According to r²SCAN+rVV10, one H2 molecule in Si22C22O33H66 supercell representing low-k OSG (SiCOH) with one terminal methyl per Si (at rest in the deepest energy well of a single cell, centered 2.39 Å from the closest atom of the undisturbed matrix, with a closest H–H contact of 2.47 Å) (remark: the glass is a bond-switching model) has a Bader charge of the molecule of 0.00 e, a bond length in the molecule of 0.747 Å, a largest displacement of an atom of the glass of 0.20 Å and a strain energy of the glass of 0.01 eV.

According to r²SCAN+rVV10, a short-circuited TiN(111)/ZrO2(001)/TiN(111) capacitor with a polar Pca2_1 film and Ti-terminated electrodes (4 cation planes thick, rock-salt TiN strained to fit the film, abrupt single-domain model, polarization counted from cubic fluorite, polarity named as it started, planes counted from the interface that the polarization points away from) (remark: not checked against measurements; the film distorted out of its phase) has an out-of-plane polar cation-anion offset in cation plane 2 of 0.10 Å and an out-of-plane polar cation-anion offset in cation plane 3 of 0.16 Å.

According to PBE0-D3(BJ)/SMD//B3LYP-D4 with no outer waters, the aqueous conversion of [AsO2(C2H3O2)(OH)]⁻ (distorted tetrahedral, singlet, ligand bound by 1 carboxyl O) to [AsO(C2H3O2)(OH)3]⁻ (trigonal bipyramidal, singlet, ligand bound by 1 carboxyl O) (balanced by liquid water; ligand, in any protonation state: acetate) (remark: not checked against measurements) has a standard Gibbs energy change at 25 °C of 5.7 kJ/mol.

According to RPBE on r²SCAN geometries, amorphous Ti42Si8N50 with one Ti atom replaced by Rh (site-averaged) (remark: not checked against measurements; a learned potential made the glass; some hops don't start from their lowest state; sites were chosen for an easy hop of the host's atom) has a barrier to hop into a neighbouring Ti vacancy of 0.92 eV.

According to r²SCAN+rVV10 on rescaled rev-vdW-DF2 geometries, outward diffusion of N at the Ru(0001) surface (1.7 N atoms/nm², from its most stable site up to 2.15 Å deep to that on the surface) has an overall barrier (without zero-point energy) of 0.57 eV.

At the r²SCAN+rVV10 level, Hf0.5Zr0.5O2 with the monoclinic P21/c structure, Sc acceptors on 6.25% of the cation sublattice, O-site vacancies (1.56%) providing charge compensation (coherent with the (001) plane of the polar phase at +2% biaxial strain, in its own most stable orientation, one SQS supercell (Hf15Zr15Sc2O63)) shows an effective coordination number of O of 3.4 and a mean bond length of O of 2.131 Å.

According to LAK on r²SCAN geometries, a Zn atom (bonded to 4 O at 1.89 to 2.07 Å) in low-density non-crystalline InGaZnO4 (mass density 5.53 g/cm³) (melt-quench model no. 5, without defects) (remark: such values missed their lab check; a learned potential made the glass) has a quadrupole coupling C_Q of ⁶⁷Zn of -20.9 MHz.

According to r²SCAN+rVV10//rev-vdW-DF2, atomic carbon adsorbed as a layer on Rh(111) (lateral cell area: 1.01 nm²) (remark: a forced packing, past saturation; the slab's lower magnetic state isn't used) has a mean formation energy per adsorbate (13.9 per nm², against CH4(g) and H2(g)) of 2.97 eV.

At the rev-vdW-DF2 on r²SCAN+rVV10 geometries level, one potassium atom on an unsupported 1T-phase PtSe2 monolayer with one selenium vacancy on the upper side (remark: the same calculation in r2SCAN+rVV10 missed its lab check; may not be converged) shows an energy relative to the free atom (at the transition state for passing through) of 1.27 eV and an energy relative to an adatom on the pristine sheet (at the transition state for passing through) of 3.06 eV.

According to ωB97M-V//ωB97X-D3(BJ), the appearance of Br⁺ from gaseous ReO3Br under electron impact (co-products: ReO3 + 2 e⁻) (remark: not checked against measurements) has a thermochemical threshold energy at 0 K of 15.11 eV.

At the RPBE on r²SCAN geometries level, vacancy-mediated migration of Al in orthorhombic molybdenum mononitride (Pnma) (on the Mo site, paired with a V_Mo, axes b < c < a) (remark: not checked against measurements; the perfect host can distort, which makes this less sure; a structure wasn't relaxed in its final electronic state) shows a solute-vacancy binding energy (positive if they attract) of 0.44 eV.

According to DD-RSH-CAM, Mo at an interstitial site in zinc-blende indium(III) phosphide (F-43m) (remark: a lower state may be missing; less sure for a partly filled d or f shell; this method missed its lab check) has a transition level above valence band (+2/+1) of 0.50 eV and a transition level below conduction band (+2/+1) of 0.95 eV.

According to r²SCAN+rVV10, H2 adsorbed on a full inhibitor layer of trimethoxy(propyl)silane (bound by Si(nPr)(OMe)3 + H* → SiC5H13O2* + CH4O; 2.5 per nm²) on amorphous HfO2 with 6.7 OH per nm² (1.19 nm² cell) (remark: one patch of a glass that a learned potential made; the reference surface relaxed to a lower form) has a change in the cell's dipole moment on adsorption (positive if its positive end points outward) of 0.00 e Å, a zero-point correction to the adsorption energy of 0.03 eV and a harmonic entropy of adsorption (250 °C, 1 bar) of -50 J/(mol K).

According to harmonic transition-state theory on optB88-vdW//rev-vdW-DF2, the dissociation of adsorbed SiH3SiH into adsorbed SiH3 and SiH on the Si-terminated NbSi2(10-12) surface (remark: the same calculation in rev-vdW-DF2 missed its lab check on barriers) has a log10 of the forward rate constant in s⁻¹ (200 °C) of 7.4, a log10 of the forward rate constant in s⁻¹ (300 °C) of 8.3, a log10 of the forward rate constant in s⁻¹ (400 °C) of 8.9 and a log10 of the backward rate constant in s⁻¹ (300 °C, per site at unit coverages) of 4.1.

According to r²SCAN-D4//ωB97X-D3(BJ), the gas-phase dissociative ionization e⁻ + Rh(CNMe) → Rh + CNMe⁺ + 2 e⁻ (CNMe: methyl isocyanide) (remark: not checked against measurements; a ground state's spin is unsure; an atom's spin-orbit lowering may be too small) has a thermochemical threshold energy at 0 K of 13.39 eV.

At the r²SCAN ΔSCF on HSE06 geometries level, a Si atom (bonded to 4 N at 1.71 to 1.77 Å; 5.1 Å into the amorphous Si3N4 from the interface at the N face (000-1) of Al0.25Ga0.75N) in a stack of Si3N4/Al0.25Ga0.75N (polar faces) (remark: atoms' shifts narrowly missed their lab check; one small model of the interface; the frozen core made Si's shifts 12% too large in test molecules) shows a core-level Si 2p binding-energy shift (relative to the mean line inside the amorphous Si3N4) of 0.02 eV.

According to rev-vdW-DF2, the dissociation of adsorbed RuH2(PF3) into adsorbed RuH2 and PF3 on the Al-terminated RuAl(100) surface has a Ru-P distance in the transition state (breaking bond) of 3.68 Å, a magnitude of the transition state's imaginary frequency (rigid slab) of 38 cm-1, a net Bader charge on the adsorbate in the transition state of -2.40 e and a zero-point correction to the forward barrier of -0.05 eV.

At the ωB97M-V//ωB97X-D3(BJ) level, gaseous IrCl(NH2) (name: amidochloroiridium) (remark: a ground state's spin is unsure) shows a Ir 5d share of the orbital emptied by vertical ionization of 53 %, a Ir 6s share of the orbital emptied by vertical ionization of 36 %, a N 2p share of the orbital emptied by vertical ionization of 5 %, a Cl 3p share of the orbital emptied by vertical ionization of 5 % and a root-mean-square radius of the orbital emptied by vertical ionization of 1.4 Å.

At the ωB97M(2)//PBE0-D3(BJ) level, the gas-phase reaction PH2(OMe) → PH2 + OMe (remark: not checked against measurements) shows a bond dissociation enthalpy at 298 K of 335.8 kJ/mol.

According to rev-vdW-DF2, the reaction Al(CH3CH(CH2)CH3)(CH2CHCH2)* → Al(CH2CHCH2)* + CH3CH(CH2)CH3* on Al/Co-terminated CoAl(110) has a Al-C distance in the transition state (breaking bond) of 2.59 Å, a magnitude of the transition state's imaginary frequency (rigid slab) of 97 cm-1, a net Bader charge on the adsorbate in the transition state of -0.20 e and a zero-point correction to the forward barrier of -0.12 eV.

At the BEEF-vdW on rev-vdW-DF2 geometries level, an ordered monolayer of the phosphonic acid C12H27O3P (R-PO(OH)2 → RPO3H* + H*, R = dodecyl, H* on a surface anion) on bare (101) surface of anatase TiO2 (packing density 5.17 molecules/nm², 2 per supercell) (remark: not checked against measurements; protons moved, so the layer isn't quite the equation's product) shows a reaction energy per molecule (from the uncoated surface and the gas, negative if favourable) of -1.99 eV.

According to DFT (r2SCAN), an In atom (with a share of the trapped electrons; neighbours O at 2.10, 2.12, 2.16 and 2.35 Å; nearest metal Ga at 2.74 Å; 1.77 Å from the defect) at an O vacancy holding one H (charge -1; as H on metal; the missing O was bonded to 1 In and 2 Ga; nearest metals Ga at 1.7 Å, In at 1.8 Å, Ga at 2.3 Å, Ga at 3.2 Å and Ga at 3.3 Å) in amorphous In-Ga-Zn oxide (In:Ga:Zn = 1:4:1) (remark: not checked against measurements; a learned potential made the glass; metals trap two of the electrons, and in HSE06 such forms are almost never as stable as charge +1; without the cell's charged background, about 0.2 eV higher per unit of positive charge; with the core hole its sign may differ) has an initial-state In 1s binding-energy shift (relative to its element's mean in the defect-free film) of 0.01 eV and an initial-state In 1s binding-energy shift (relative to the same atom without the defect) of 0.29 eV.

According to PBEsol on r²SCAN geometries, Ta migration by the vacancy mechanism in Ti2N (P42/mnm) (on Ti's site, paired with a vacancy of Ti, rich limits set by the pure elements or spontaneous vacancies, ignoring other compounds) (remark: the same calculation in r2SCAN missed its lab check; diffusion in real samples may be far faster) has an activation energy of diffusion with equilibrium vacancies (Ti-rich) of 7.00 eV and an activation energy of diffusion with equilibrium vacancies (N-rich) of 4.79 eV.

According to harmonic transition-state theory on optB88-vdW//rev-vdW-DF2, the reaction Al(CH3CH(CH2)CH3)2Cl* → Al(CH3CH(CH2)CH3)2* + Cl* on Al-terminated Al3Ta(110) (remark: the same calculation in rev-vdW-DF2 missed its lab check on barriers) has a log10 of the backward rate constant in s⁻¹ (300 °C, per site at unit coverages) of 11.7 and a log10 of the reaction probability per collision from the gas (300 °C) of 0.0.

At the transition-state theory on r²SCAN+rVV10 level, the reaction AlMe2(OiPr) → AlC4H10O* + CH3* (AlMe2(OiPr) = isopropoxodimethylaluminium) at a full inhibitor layer of butanethiol (bound by BuSH → C4H9* + S* + ½ H2; 2.7 per nm²), less one molecule per cell, on bare W(110) (1.48 nm² cell, gas at 10 Pa) (remark: not checked against measurements; the product can fall back, so it assumes a further step that takes 1 s; with estimated vibrations) shows a log10 of the net rate per site in s⁻¹, ignoring competing reactions (150 °C) of 0.1, a log10 of the net rate per site in s⁻¹, ignoring competing reactions (250 °C) of 0.1 and a log10 of the net rate per site in s⁻¹, ignoring competing reactions (350 °C) of 0.1.

According to optB88-vdW//rev-vdW-DF2, SiH2CH2CHCH2* decomposition to CH2CHCH2* + SiH2* on an Si-terminated IrSi(011) slab with axes labelled so that b < a < c (remark: not checked against measurements) has a reaction energy (each species adsorbed separately) of -0.14 eV.

According to B2GP-PLYP-D3(BJ)//ωB97X-D3(BJ), the gas-phase ion-pair formation e⁻ + InMe(NMe3) → In(NMe3)⁺ + CH3⁻ + e⁻ (remark: not checked against measurements) has a thermochemical threshold energy at 0 K of 6.94 eV.

At the a collision-limit estimate on PBE0-D3(BJ) level, the gas-phase reaction Fe(dmamp)3 → Fe(dmamp)2 + dmamp (dmamp: 1-dimethylamino-2-methyl-2-propoxo) (remark: not checked against measurements; a ground state's spin is unsure) shows a log10 of an upper bound on the high-pressure rate constant in s⁻¹ (200 °C) of -5.2, a log10 of an upper bound on the high-pressure rate constant in s⁻¹ (300 °C) of -0.4 and a log10 of an upper bound on the high-pressure rate constant in s⁻¹ (400 °C) of 2.9.

According to harmonic transition-state theory on RPBE//rev-vdW-DF2, the surface reaction MoO2I2* + Al* ⟶ MoO2I* + AlI* on the Mo(321) slab has a log10 of the forward rate constant in s⁻¹ (200 °C, per site at unit coverages) of 9.4, a log10 of the forward rate constant in s⁻¹ (300 °C, per site at unit coverages) of 9.9, a log10 of the forward rate constant in s⁻¹ (400 °C, per site at unit coverages) of 10.2 and a log10 of the backward rate constant in s⁻¹ (300 °C, per site at unit coverages) of 10.4.

According to HSE06-D3(BJ) on r²SCAN+rVV10 geometries, one H2 molecule on free-standing monolayer 1H-MoS2 with one S vacancy in the upper face (in its physisorption well on the upper side) (remark: the molecule can also react with the sheet) has a calculated gap between the filled and empty levels at Γ (in a periodic sheet of 80 atoms) of 1.72 eV.

According to DFT (r2SCAN), an oxygen vacancy near the a-Al2O3/β-Ga2O3(-201) interface (1.1 Å into the amorphous Al2O3 from interface 1, total charge +1, reaction: H in the O vacancy → the vacancy + H on a nearby anion) (remark: one path at one site in one model; the end is hardly a minimum; the products have a lower arrangement; not checked against measurements) has a reverse barrier of 0.02 eV and a reaction energy (final less initial state) of 2.17 eV.

According to rev-vdW-DF2, SiF2I/NiSi(010) (Ni/Si-terminated, axis convention b < a < c) has a shortest bond from adsorbate Si to surface Si of 2.34 Å, a shortest bond from adsorbate I to surface Ni of 2.70 Å, a longest F-Si bond length within the adsorbate of 1.61 Å and a Si-I bond length within the adsorbate of 2.54 Å.